Computed values

With r²SCAN+rVV10 + harmonic transition-state theory on rescaled rev-vdW-DF2 geometries and vibrations, we obtain for diffusion of subsurface O toward the Co/Si-terminated CoSi₂(110) surface (the most weakly bound atom of an adsorbed layer of 4.9 O atoms/nm² (4 per cell), with the others left on the surface, from its most stable site up to 2.15 Å deep to that on the surface) (remark: not checked against measurements; a whole plane shifted sideways, so it may depend on the slab's size) a decadic logarithm of the 200 °C rate coefficient in s⁻¹ of 4.9, a decadic logarithm of the 300 °C rate coefficient in s⁻¹ of 6.4 and a decadic logarithm of the 400 °C rate coefficient in s⁻¹ of 7.4.

With rev-vdW-DF2 + harmonic transition-state theory, we obtain for inward transport of atomic nitrogen at the NiAl (100) facet terminated by aluminum (the most weakly bound atom of an adsorbed layer of 10.6 N atoms/nm² (7 per cell), with the others left on the surface, from its most stable site on the surface to that up to 2.15 Å deep) (remark: not checked against measurements) a decadic logarithm of the 200 °C rate coefficient in s⁻¹ of -46.6, a decadic logarithm of the 300 °C rate coefficient in s⁻¹ of -36.2 and a decadic logarithm of the 400 °C rate coefficient in s⁻¹ of -28.9.

With transition-state theory on r²SCAN+rVV10, we obtain for the reaction Si-N + HCl → Si-Cl + H-N of one molecule with one Si-N bond in hydrogenated a-SiCN containing 21 atom % H (Si₄₆N₃₂C₂₆H₂₈ supercell) (at one 1.73 Å bond picked as typical, with the attacked Si bonded to 2 N and 2 C, and the leaving N to 3 Si at angles of 121° and 122° to the bond) (remark: not checked against measurements; the glass is a bond-switching model; this glass's gap and easiest reactions may be those of defects; may be several orders of magnitude too high; the attacked bond doesn't fully break; no tunnelling or back reaction) a log10(k/s⁻¹) at 25 °C, with the molecule already next to the bond of -2.8 and a log10 per-bond rate (s⁻¹, equilibrated with 1 bar of gas, 25 °C) of -28.0.

With transition-state theory on CCSD(T)//PBE0-D3(BJ) with Lindemann falloff, we obtain for the gas-phase reaction IrO2 → Ir + O2 (remark: the same calculation in ωB97M-V missed its lab check on main-group rates; the saddle lies below the separated products; a large T1 diagnostic; the program warned about an electronic state; spin-orbit coupling is treated only roughly) a base-10 logarithm of the reaction rate constant in s⁻¹ at 300 °C in N₂ at 100 Pa of -34.0.

Calculations on the reaction S-S + HBr → S-Br + H-S of one molecule with one S-S bond in GeS₂ (amorphous) (at one 2.05 Å bond picked for a low transition state, with the attacked S bonded to 1 S and 1 Ge, and the leaving S to 1 S and 1 Ge at an angle of 101° to the bond) with transition-state theory on r²SCAN+rVV10 (remark: not checked against measurements; a learned potential made the glass; other bonds change too; may be several orders of magnitude too high; the highest of 2 saddles; no tunnelling or back reaction) yield a log10(k/s⁻¹) at 25 °C, with the molecule already next to the bond of -4.6 and a log10 per-bond rate (s⁻¹, equilibrated with 1 bar of gas, 25 °C) of -4.8.

Calculations on N out-diffusion at the Rh(100) surface (the most weakly bound atom of an adsorbed layer of 5.2 N atoms/nm² (3 per cell), with the others left on the surface, from its most stable site 2.15 to 4.3 Å deep to that up to 2.15 Å deep) with BEEF-vdW + harmonic transition-state theory on rescaled rev-vdW-DF2 geometries and vibrations (remark: not checked against measurements) yield a decadic logarithm of the 200 °C rate coefficient in s⁻¹ of 1.7, a decadic logarithm of the 300 °C rate coefficient in s⁻¹ of 3.6 and a decadic logarithm of the 400 °C rate coefficient in s⁻¹ of 5.0.

With transition-state theory on r²SCAN+rVV10, we obtain for the reaction Nb-O + H2S → Nb-SH + H-O of one molecule with one Nb-O bond in amorphous Nb2O5 (at one 2.01 Å bond picked for a low transition state, with the attacked Nb bonded to 5 O, and the leaving O to 2 Nb at an angle of 151° to the bond) (remark: not checked against measurements; a learned potential made the glass; other bonds change too; the search is unsure in glasses with a metal; the attacked bond doesn't fully break; no tunnelling or back reaction) a log10(k/s⁻¹) at 400 °C, with the molecule already next to the bond of 10.3, a log10 per-bond rate (s⁻¹, equilibrated with 1 bar of gas, 400 °C) of 3.5, a log10(k/s⁻¹) at 900 °C, with the molecule already next to the bond of 11.4 and a log10 per-bond rate (s⁻¹, equilibrated with 1 bar of gas, 900 °C) of 4.1.

With transition-state theory on r²SCAN+rVV10, we obtain for the reaction Ti-O + NH3 → Ti-NH2 + H-O of one molecule with one Ti-O bond in amorphous TiSi2O6 (at one 1.82 Å bond picked for a low transition state, with the attacked Ti bonded to 6 O, and the leaving O to 1 Si and 1 Ti at an angle of 140° to the bond) (remark: not checked against measurements; a learned potential made the glass; other bonds change too; the search is unsure in glasses with a metal; includes the molecule's move from another atom, where it may react more easily; the attacked bond doesn't fully break; no tunnelling or back reaction) a log10(k/s⁻¹) at 400 °C, with the molecule already next to the bond of 4.5 and a log10(k/s⁻¹) at 900 °C, with the molecule already next to the bond of 7.8.

Calculations on the reaction Si-O + H2 → Si-H + H-O of one molecule with one Si-O bond in Hf₂Si₂O₅N₂ (amorphous) (at one 1.66 Å bond picked as typical, with the attacked Si bonded to 2 O and 2 N, and the leaving O to 1 Si and 2 Hf at angles of 92° and 97° to the bond) with transition-state theory on r²SCAN+rVV10 (remark: not checked against measurements; a learned potential made the glass; other bonds change too; may be several orders of magnitude too high; the search is unsure in glasses with a metal; the highest of 2 saddles; no tunnelling or back reaction) yield a log10(k/s⁻¹) at 25 °C, with the molecule already next to the bond of -23.5 and a log10 per-bond rate (s⁻¹, equilibrated with 1 bar of gas, 25 °C) of -46.8.

With transition-state theory on r²SCAN+rVV10, we obtain for the reaction Si-C + CH3OH → Si-OCH3 + H-C of one molecule with one Si-C bond in a-SiBCN containing 8 at.% H (Si₂₈B₂₄N₅₄C₈H₁₀ cell) (at one 1.82 Å bond picked for a low transition state, with the attacked Si bonded to 3 N and 1 C, and the leaving C to 1 B and 2 Si at angles of 106° and 133° to the bond) (remark: not checked against measurements; the glass is a bond-switching model; other bonds change too; this glass's gap and easiest reactions may be those of defects; may be several orders of magnitude too high; the attacked bond doesn't fully break; no tunnelling or back reaction) a log10(k/s⁻¹) at 25 °C, with the molecule already next to the bond of 2.1.

Calculations on O in-diffusion at the N-terminated ε-TaN(101̄1) surface (the most weakly bound atom of an adsorbed layer of 4.8 O atoms/nm² (4 per cell), with the others left on the surface, from its most stable site on the surface to that up to 2.15 Å deep) with RPBE + harmonic transition-state theory on rescaled rev-vdW-DF2 geometries and vibrations (remark: not checked against measurements; the saddle leads to a state with a displaced host atom; the saddle leads to a state with another adatom moved) yield a decadic logarithm of the 200 °C rate coefficient in s⁻¹ of -17.6, a decadic logarithm of the 300 °C rate coefficient in s⁻¹ of -12.3 and a decadic logarithm of the 400 °C rate coefficient in s⁻¹ of -8.5.

Calculations on outward B migration at the mixed Si/Ti termination of C54-TiSi₂(131) (axes a < b < c, 1.4 B atoms/nm², from its most stable site 2.15 to 4.3 Å deep to that up to 2.15 Å deep) with BEEF-vdW + harmonic transition-state theory on rescaled rev-vdW-DF2 geometries and vibrations (remark: not checked against measurements; the saddle leads to a state with a displaced host atom) yield a decadic logarithm of the 200 °C rate coefficient in s⁻¹ of 7.0, a decadic logarithm of the 300 °C rate coefficient in s⁻¹ of 8.0 and a decadic logarithm of the 400 °C rate coefficient in s⁻¹ of 8.8.

With BEEF-vdW + harmonic transition-state theory on rescaled rev-vdW-DF2 geometries and vibrations, we obtain for Cl diffusion into the Al/Sc-terminated Al₃Sc(111) surface (1.1 Cl atoms/nm², from its most stable site on the surface to that 2.15 to 4.3 Å deep) (remark: not checked against measurements; the saddle leads to a state with a displaced host atom) a decadic logarithm of the 200 °C rate coefficient in s⁻¹ of -45.9, a decadic logarithm of the 300 °C rate coefficient in s⁻¹ of -35.8 and a decadic logarithm of the 400 °C rate coefficient in s⁻¹ of -28.7.

Calculations on outward diffusion of B at the W(100) surface (1.2 B atoms/nm², from its most stable site up to 2.15 Å deep to that on the surface) with RPBE + harmonic transition-state theory on rescaled rev-vdW-DF2 geometries and vibrations (remark: not checked against measurements; a host atom moved far off its site; the saddle leads to a state with a displaced host atom) yield a decadic logarithm of the 200 °C rate coefficient in s⁻¹ of 5.7, a decadic logarithm of the 300 °C rate coefficient in s⁻¹ of 7.1 and a decadic logarithm of the 400 °C rate coefficient in s⁻¹ of 8.0.

With r²SCAN+rVV10 + harmonic transition-state theory on rescaled rev-vdW-DF2 geometries and vibrations, we obtain for inward transport of carbon atoms at the (0001)-oriented titanium surface (1.9 C atoms/nm², from its most stable site on the surface to that up to 2.15 Å deep) (remark: the same calculation in rev-vdW-DF2 missed its lab check; magnetic, but relaxed without spin) a decadic logarithm of the 200 °C rate coefficient in s⁻¹ of 11.1, a decadic logarithm of the 300 °C rate coefficient in s⁻¹ of 11.4 and a decadic logarithm of the 400 °C rate coefficient in s⁻¹ of 11.7.

With transition-state theory on r²SCAN+rVV10, we obtain for the reaction Si-O + H2 → Si-H + H-O of one molecule with one Si-O bond in La₂Si₂O₇ (amorphous) (at one 1.64 Å bond picked for a low product, with the attacked Si bonded to 4 O, and the leaving O to 1 Si and 2 La at angles of 96° and 108° to the bond) (remark: not checked against measurements; a learned potential made the glass; other bonds change too; the search is unsure in glasses with a metal; the highest of 3 saddles; includes the molecule's move from another atom, where it may react more easily; a higher saddle may lie on the way; no tunnelling or back reaction) a log10(k/s⁻¹) at 400 °C, with the molecule already next to the bond of 3.8 and a log10(k/s⁻¹) at 900 °C, with the molecule already next to the bond of 7.5.

Calculations on the reaction Si-O + H2 → Si-H + H-O of one molecule with one Si-O bond in Zn₂SiO₄ (amorphous) (at one 1.62 Å bond picked for a low transition state, with the attacked Si bonded to 4 O, and the leaving O to 1 Si and 2 Zn at angles of 120° and 141° to the bond) with transition-state theory on r²SCAN+rVV10 (remark: not checked against measurements; a learned potential made the glass; other bonds change too; may be several orders of magnitude too high; the search is unsure in glasses with a metal; reducing the cations instead may be far more favourable; rough, as the saddle's unstable mode wasn't resolved; the attacked bond doesn't fully break; no tunnelling or back reaction) yield a log10(k/s⁻¹) at 25 °C, with the molecule already next to the bond of -5.0 and a log10 per-bond rate (s⁻¹, equilibrated with 1 bar of gas, 25 °C) of -19.6.

Calculations on the reaction Si-H + HBr → Si-Br + H2 of one molecule with one Si-H bond in non-crystalline SiC hydrogenated to 42 at.% H (cell formula Si₄₀C₄₄H₆₀) (at one 1.48 Å bond picked as typical, with the attacked Si bonded to 1 H, 1 C and 2 Si, and the leaving H to 1 Si) with transition-state theory on r²SCAN+rVV10 (remark: not checked against measurements; the glass is a bond-switching model; other bonds change too; may be several orders of magnitude too high; the highest of 2 saddles; the molecule is no longer intact at the start; a higher saddle may lie on the way; no tunnelling or back reaction) yield a log10(k/s⁻¹) at 25 °C, with the molecule already next to the bond of -20.5.

Calculations on outward diffusion of H at the Al-terminated γ-TiAl(110) surface (indices of the four-atom cell, the most weakly bound atom of an adsorbed layer of 10.2 H atoms/nm² (7 per cell), with the others left on the surface, from its most stable site up to 2.15 Å deep to that on the surface, no tunneling) with BEEF-vdW + harmonic transition-state theory on rescaled rev-vdW-DF2 geometries and vibrations (remark: not checked against measurements; rough, as the saddle is mainly a motion of other atoms) yield a decadic logarithm of the 200 °C rate coefficient in s⁻¹ of 4.5, a decadic logarithm of the 300 °C rate coefficient in s⁻¹ of 5.9 and a decadic logarithm of the 400 °C rate coefficient in s⁻¹ of 6.9.

Calculations on diffusion of subsurface H toward the Al/Ru-terminated RuAl(110) surface (1.3 H atoms/nm², from its most stable site up to 2.15 Å deep to that on the surface, no tunneling) with r²SCAN+rVV10 + harmonic transition-state theory on rescaled rev-vdW-DF2 geometries and vibrations (remark: not checked against measurements; the slab may have a lower magnetic state; almost no barrier, so only a formal rate) yield a decadic logarithm of the 200 °C rate coefficient in s⁻¹ of 13.0, a decadic logarithm of the 300 °C rate coefficient in s⁻¹ of 13.1 and a decadic logarithm of the 400 °C rate coefficient in s⁻¹ of 13.1.

With RPBE + harmonic transition-state theory on rescaled rev-vdW-DF2 geometries and vibrations, we obtain for H diffusion into the Si/Ti-terminated TiSi(210) surface (axes b < c < a, the most weakly bound atom of an adsorbed layer of 10.3 H atoms/nm² (10 per cell), with the others left on the surface, from its most stable site on the surface to that up to 2.15 Å deep, no tunneling) (remark: not checked against measurements; the saddle leads to a state with another adatom moved) a decadic logarithm of the 200 °C rate coefficient in s⁻¹ of 6.0, a decadic logarithm of the 300 °C rate coefficient in s⁻¹ of 7.3 and a decadic logarithm of the 400 °C rate coefficient in s⁻¹ of 8.1.

Calculations on the reaction Si-O + CH3OH → Si-OCH3 + H-O of one molecule with one Si-O bond in methylated silica glass (SiCOH) with three Si atoms per methyl group (simulation cell Si₃₀C₁₀O₅₅H₃₀) (at one 1.6 Å bond picked as typical, with the attacked Si bonded to 4 O, and the leaving O to 2 Si at an angle of 147° to the bond) with transition-state theory on r²SCAN+rVV10 (remark: not checked against measurements; the glass is a bond-switching model; may be several orders of magnitude too high; leaves out any barrier to the bond's final parting; no tunnelling or back reaction) yield a log10(k/s⁻¹) at 25 °C, with the molecule already next to the bond of -21.4 and a log10 per-bond rate (s⁻¹, equilibrated with 1 bar of gas, 25 °C) of -24.1.

Calculations on S out-diffusion at the Ta(110) surface (1.6 S atoms/nm², from its most stable site up to 2.15 Å deep to that on the surface) with rev-vdW-DF2 + harmonic transition-state theory (remark: not checked against measurements; a host atom moved far off its site; the saddle leads to a state with a displaced host atom) yield a decadic logarithm of the 200 °C rate coefficient in s⁻¹ of 10.7, a decadic logarithm of the 300 °C rate coefficient in s⁻¹ of 11.1 and a decadic logarithm of the 400 °C rate coefficient in s⁻¹ of 11.4.

With transition-state theory on r²SCAN+rVV10, we obtain for the reaction Se-Se + HBr → Se-Br + H-Se of one molecule with one Se-Se bond in GeSe₂ (amorphous) (at one 2.41 Å bond picked for a low transition state, with the attacked Se bonded to 1 Ge and 1 Se, and the leaving Se to 1 Ge and 1 Se at an angle of 86° to the bond) (remark: not checked against measurements; a learned potential made the glass; may be several orders of magnitude too high; no tunnelling or back reaction) a log10(k/s⁻¹) at 25 °C, with the molecule already next to the bond of -5.4 and a log10 per-bond rate (s⁻¹, equilibrated with 1 bar of gas, 25 °C) of -8.0.

Calculations on inward transport of hydrogen atoms at the (111)-oriented palladium surface (the most weakly bound atom of an adsorbed layer of 15.1 H atoms/nm² (9 per cell), with the others left on the surface, from its most stable site on the surface to that up to 2.15 Å deep, no tunneling) with RPBE + harmonic transition-state theory on rescaled rev-vdW-DF2 geometries and vibrations (remark: not checked against measurements) yield a decadic logarithm of the 200 °C rate coefficient in s⁻¹ of 8.8, a decadic logarithm of the 300 °C rate coefficient in s⁻¹ of 9.5 and a decadic logarithm of the 400 °C rate coefficient in s⁻¹ of 10.1.

With transition-state theory on r²SCAN+rVV10, we obtain for the reaction Ga-O + HF → Ga-F + H-O of one molecule with one Ga-O bond in amorphous Ga2O3 (at one 1.84 Å bond picked for a low transition state, with the attacked Ga bonded to 4 O, and the leaving O to 3 Ga at angles of 94° and 118° to the bond) (remark: not checked against measurements; a learned potential made the glass; the search is unsure in glasses with a metal; the attacked bond doesn't fully break; no tunnelling or back reaction) a log10(k/s⁻¹) at 400 °C, with the molecule already next to the bond of 12.0, a log10 per-bond rate (s⁻¹, equilibrated with 1 bar of gas, 400 °C) of 8.5, a log10(k/s⁻¹) at 900 °C, with the molecule already next to the bond of 12.3 and a log10 per-bond rate (s⁻¹, equilibrated with 1 bar of gas, 900 °C) of 7.2.

With RPBE + harmonic transition-state theory on rescaled rev-vdW-DF2 geometries and vibrations, we obtain for inward fluorine diffusion at WSi₂(112) (tetragonal phase, Si-terminated) (the most weakly bound atom of an adsorbed layer of 4.8 F atoms/nm² (4 per cell), with the others left on the surface, from its most stable site up to 2.15 Å deep to that 2.15 to 4.3 Å deep) (remark: not checked against measurements; a host atom moved far off its site) a decadic logarithm of the 200 °C rate coefficient in s⁻¹ of -17.9, a decadic logarithm of the 300 °C rate coefficient in s⁻¹ of -12.5 and a decadic logarithm of the 400 °C rate coefficient in s⁻¹ of -8.7.

Calculations on the reaction Zr-O + H2 → Zr-H + H-O of one molecule with one Zr-O bond in amorphous Zr2Al2O7 (at one 2.17 Å bond picked as typical, with the attacked Zr bonded to 7 O, and the leaving O to 1 Al and 2 Zr at angles of 97° and 107° to the bond) with transition-state theory on r²SCAN+rVV10 (remark: not checked against measurements; a learned potential made the glass; other bonds change too; may be several orders of magnitude too high; the search is unsure in glasses with a metal; rough, as the saddle's unstable mode wasn't resolved; the attacked bond doesn't fully break; no tunnelling or back reaction) yield a log10(k/s⁻¹) at 25 °C, with the molecule already next to the bond of -16.7 and a log10 per-bond rate (s⁻¹, equilibrated with 1 bar of gas, 25 °C) of -34.1.

Calculations on the reaction Si-O + H2 → Si-H + H-O of one molecule with one Si-O bond in MgSiO₃ (amorphous) (at one 1.63 Å bond picked as typical, with the attacked Si bonded to 4 O, and the leaving O to 1 Si and 2 Mg at angles of 117° and 125° to the bond) with transition-state theory on r²SCAN+rVV10 (remark: not checked against measurements; a learned potential made the glass; other bonds change too; may be several orders of magnitude too high; the search is unsure in glasses with a metal; the highest of 3 saddles; includes the molecule's move from another atom, where it may react more easily; rough, as the saddle's unstable mode wasn't resolved; a higher saddle may lie on the way; no tunnelling or back reaction) yield a log10(k/s⁻¹) at 25 °C, with the molecule already next to the bond of -22.3.

Calculations on outward diffusion of F at the Ru(10-10) surface (1.4 F atoms/nm², from its most stable site 2.15 to 4.3 Å deep to that up to 2.15 Å deep) with rev-vdW-DF2 + harmonic transition-state theory (remark: not checked against measurements) yield a decadic logarithm of the 200 °C rate coefficient in s⁻¹ of 3.2, a decadic logarithm of the 300 °C rate coefficient in s⁻¹ of 4.9 and a decadic logarithm of the 400 °C rate coefficient in s⁻¹ of 6.1.

With rev-vdW-DF2 + harmonic transition-state theory, we obtain for diffusion of subsurface H toward the Si/Ti-terminated Ti₅Si₃(0001) surface (the most weakly bound atom of an adsorbed layer of 10.4 H atoms/nm² (5 per cell), with the others left on the surface, from its most stable site 2.15 to 4.3 Å deep to that up to 2.15 Å deep, no tunneling) (remark: not checked against measurements) a decadic logarithm of the 200 °C rate coefficient in s⁻¹ of 8.7, a decadic logarithm of the 300 °C rate coefficient in s⁻¹ of 9.4 and a decadic logarithm of the 400 °C rate coefficient in s⁻¹ of 9.9.

Calculations on the reaction Al-O + H2 → Al-H + H-O of one molecule with one Al-O bond in amorphous Al2SiO5 (at one 1.7 Å bond picked for a low transition state and for a low product, with the attacked Al bonded to 4 O, and the leaving O to 2 Al at an angle of 126° to the bond) with transition-state theory on r²SCAN+rVV10 (remark: not checked against measurements; a learned potential made the glass; other bonds change too; may be several orders of magnitude too high; the search is unsure in glasses with a metal; the attacked bond doesn't fully break; no tunnelling or back reaction) yield a log10(k/s⁻¹) at 25 °C, with the molecule already next to the bond of 0.3 and a log10 per-bond rate (s⁻¹, equilibrated with 1 bar of gas, 25 °C) of -6.0.